First-principles data

## splitting of Si(CH3)3–OSiH3 (a cluster mimicking low-k organosilica) at the Si–O bond by HF2⁻ under aqueous conditions, microsolvated by 3 extra waters, 1 mol/L etchant, associative route
r2SCAN-D4/SMD//B3LYP-D4 results
remark: this method missed its lab check
G(reactant complex) − G(separated reactants) at 25 °C: 26.7 kJ/mol
Gibbs free energy of the first transition state (Si-F bond formation) relative to the separated reactants at 25 °C: 85.2 kJ/mol
Gibbs free energy change for forming the intermediate adduct from the separated reactants at 25 °C: 79.8 kJ/mol
ΔG of the product complex vs. separated reactants (25 °C): 24.1 kJ/mol

## reaction of Ge(OH)3-Cl with F⁻ in water that breaks the Ge–Cl bond, microsolvated by 3 extra waters, 1 mol/L etchant, associative route
ωB97M-V/SMD//B3LYP-D4 results
remark: this method missed its lab check
G(reactant complex) − G(separated reactants) at 25 °C: 11.3 kJ/mol
Gibbs free energy of the first transition state (Ge-F bond formation) relative to the separated reactants at 25 °C: 21.6 kJ/mol
Gibbs free energy change for forming the intermediate adduct from the separated reactants at 25 °C: -16.4 kJ/mol
relative free energy of TS2 at 25 °C (Ge-Cl cleavage, separated reactants taken as zero): -7.8 kJ/mol
ΔG of the product complex vs. separated reactants (25 °C): -18.6 kJ/mol

## breaking of the silicon–silicon bond in SiH3-SiH3 (a molecular model of silicon) by the OH⁻ ion in water, microsolvated by 3 extra waters, 1 mol/L etchant, associative route
LC-ωPBE-D3(BJ)/SMD//B3LYP-D4 results
remark: this method missed its lab check
G(reactant complex) − G(separated reactants) at 25 °C: 29.1 kJ/mol
Gibbs free energy of the first transition state (Si-O bond formation) relative to the separated reactants at 25 °C: 57.0 kJ/mol
Gibbs energy change from the separated reactants to the first intermediate (adduct) at 25 °C: 44.3 kJ/mol
ΔG(TS2, Si–Si cleavage) vs. separated reactants at 25 °C: 54.4 kJ/mol
relative free energy of the bond-cleaved second intermediate bearing a new group on its center (25 °C, sum of isolated reactants set to zero): 44.6 kJ/mol
G_rel of the 3rd TS (H transfer, T = 25 °C, zero at separated reactants): 45.0 kJ/mol

## HF attack on a Si(OH)3-OSiH3 cluster representing SiO2 with Si–O bond rupture in aqueous medium, microsolvated by 6 extra waters, 1 mol/L etchant, associative route
LC-ωPBE-D3(BJ)/SMD//B3LYP-D4 results
remark: this method missed its lab check
G(reactant complex) − G(separated reactants) at 25 °C: 21.6 kJ/mol
Gibbs free energy of the first transition state (Si-F bond formation) relative to the separated reactants at 25 °C: 63.4 kJ/mol
Gibbs energy change from the separated reactants to the first intermediate (adduct) at 25 °C: 43.9 kJ/mol
Gibbs free energy of the second transition state (H transfer) relative to the separated reactants at 25 °C: 44.2 kJ/mol
free energy of intermediate 2 (an adduct) with respect to the isolated reactants at 25 °C: 45.9 kJ/mol
ΔG of the product complex vs. separated reactants (25 °C): 18.0 kJ/mol

## the aqueous cleavage of the Si-N bond of Si(NHSiH3)3-NH2 (a cluster model of silicon nitride) by OH⁻ with N(CH3)4⁺, 3 further explicit waters, etchant at 1 mol/L, its parts already together, associative path
r2SCAN-D4/SMD//B3LYP-D4 results
remark: this method missed its lab check
G(reactant complex) − G(separated reactants) at 25 °C: 17.5 kJ/mol
Gibbs free energy of the first transition state (Si-O bond formation) relative to the separated reactants at 25 °C: 48.7 kJ/mol
Gibbs energy change from the separated reactants to the first intermediate (adduct) at 25 °C: 20.8 kJ/mol
Gibbs free energy of the second transition state (H transfer) relative to the separated reactants at 25 °C: 30.9 kJ/mol
free energy of intermediate 2 (an adduct) with respect to the isolated reactants at 25 °C: 1.5 kJ/mol
relative Gibbs energy of TS3 (Si-N scission, 25 °C, separated reactants = 0): 3.3 kJ/mol

## aqueous cleavage of the Ge-S bond of Ge(OH)3-SGeH3 (a cluster model of sulfur-passivated germanium) by HF with H3O⁺, associative mechanism, 3 additional explicit waters, preformed etchant complex at 1 mol/L
r2SCAN-D4/SMD//B3LYP-D4 results
remark: this method missed its lab check
G(reactant complex) − G(separated reactants) at 25 °C: 13.6 kJ/mol
Gibbs energy change from the separated reactants to the first intermediate (adduct) at 25 °C: 36.4 kJ/mol
Gibbs free energy of the second transition state (H transfer) relative to the separated reactants at 25 °C: 56.6 kJ/mol
free energy of intermediate 2 (an adduct) with respect to the isolated reactants at 25 °C: 49.0 kJ/mol
ΔG of the product complex vs. separated reactants (25 °C): 38.1 kJ/mol

## the aqueous cleavage of the Al-O bond of AlF2(H2O)-OAl(OH)2(H2O) (a cluster model of Al2O3) by HF, 3 further explicit waters, etchant at 1 mol/L, a path on which the metal first binds the new group
ωB97M-V/C-PCM//B3LYP-D4 results
remark: this method missed its lab check; includes the metal's uptake of water; the metal may hold too few waters; forms with a further bridge, which can be much lower, were left out
G(reactant complex) − G(separated reactants) at 25 °C: -24.8 kJ/mol
relative Gibbs energy of TS1 (Al-F bond forming and H transfer, 25 °C, separated reactants taken as zero): -10.6 kJ/mol
ΔG of the intermediate vs. separated reactants (bond intact, new ligand other than H2O on the metal, 25 °C): -39.7 kJ/mol
relative free energy of TS2 at 25 °C (Al-O cleavage, separated reactants taken as zero): -19.9 kJ/mol
ΔG of the product complex vs. separated reactants (25 °C): -35.3 kJ/mol

## aqueous cleavage of the Ge-O bond of GeH2(GeH3)-OH (a cluster model of germanium) by HF2⁻, microsolvated by 3 extra waters, 1 mol/L etchant, associative route
PBE0-D3(BJ)/SMD//B3LYP-D4 results
remark: this method missed its lab check
G(reactant complex) − G(separated reactants) at 25 °C: 18.0 kJ/mol
Gibbs free energy change for forming the intermediate adduct from the separated reactants at 25 °C: 31.5 kJ/mol
ΔG of the product complex vs. separated reactants (25 °C): 17.0 kJ/mol

## the aqueous cleavage of the Al-O bond of [Al(H2O)5-OH2]³⁺ by water, 3 further explicit waters, in pure water, water exchange
LC-ωPBE-D3(BJ)/SMD//B3LYP-D4 results
remark: this method missed its lab check; continuum solvation is poor at so high a charge
G(reactant complex) − G(separated reactants) at 25 °C: -33.4 kJ/mol
Gibbs free energy of activation for Al–O bond cleavage at 25 °C relative to the separated reactants: 24.0 kJ/mol
ΔG of the product complex vs. separated reactants (25 °C): -28.2 kJ/mol

## H3PO4 attack on an In(OH)2(H2O)-OIn(OH)2(H2O) cluster representing In2O3 with In–O bond rupture in aqueous medium, 3 extra explicit H2O, [etchant] = 1 M, incoming ligand coordinates to the metal first
r2SCAN-D4/SMD//B3LYP-D4 results
remark: this method missed its lab check; includes the metal's uptake of water; the metal may hold too few waters; forms with a further bridge, which can be much lower, were left out
G(reactant complex) − G(separated reactants) at 25 °C: -93.2 kJ/mol
Gibbs free energy of the first transition state (In-O bond formation) relative to the separated reactants at 25 °C: -71.7 kJ/mol
Gibbs free energy of the first intermediate (bond intact, new non-water ligand on the metal) relative to the separated reactants at 25 °C: -87.1 kJ/mol
Gibbs free energy of the second intermediate (bond intact, new non-water ligand on the metal) relative to the separated reactants at 25 °C: -106.7 kJ/mol
Gibbs free energy of TS3 (In-O bond formation) relative to the separated reactants at 25 °C: -93.0 kJ/mol
free energy of intermediate 3 with respect to the isolated reactants at 25 °C (bond not yet cleaved, metal bearing a new group other than water): -115.8 kJ/mol

## the aqueous cleavage of the Si-Si bond of Si(OH)-Si across the dimer of a nine-atom cage cut from Si(100) and capped with H (a cluster model of silicon) by OH⁻, 3 further explicit waters, etchant at 1 mol/L, direct path with no adduct
ωB97M-V/C-PCM//B3LYP-D4 results
remark: this method missed its lab check
G(reactant complex) − G(separated reactants) at 25 °C: -21.8 kJ/mol
Gibbs energy at 25 °C of transition state 1 (Si–O formation with Si–Si scission) with respect to the infinitely separated reactants: 42.3 kJ/mol
Gibbs free energy change from the separated reactants to the bond-cleaved intermediate bearing a new group on the central atom at 25 °C: -46.7 kJ/mol
Gibbs free energy of the second transition state (H transfer) relative to the separated reactants at 25 °C: -26.1 kJ/mol
ΔG of the product complex vs. separated reactants (25 °C): -100.2 kJ/mol

## the aqueous cleavage of the Si-O bond of Si(OH)2-O in the ring Si(OH)2O(Si(OH)2O)3 (a cluster model of SiO2) by water, 3 further explicit waters, in pure water, associative path
ωB97M-V/C-PCM//B3LYP-D4 results
remark: this method missed its lab check
G(reactant complex) − G(separated reactants) at 25 °C: -8.2 kJ/mol
Gibbs free energy of the first transition state (Si-O bond formation) relative to the separated reactants at 25 °C: 42.5 kJ/mol
Gibbs energy change from the separated reactants to the first intermediate (adduct) at 25 °C: 38.7 kJ/mol
free energy of intermediate 2 (an adduct) with respect to the isolated reactants at 25 °C: 76.8 kJ/mol
G_rel of the 3rd TS (H transfer, T = 25 °C, zero at separated reactants): 81.9 kJ/mol
ΔG(separated reactants → adduct IM3) at 25 °C: 66.7 kJ/mol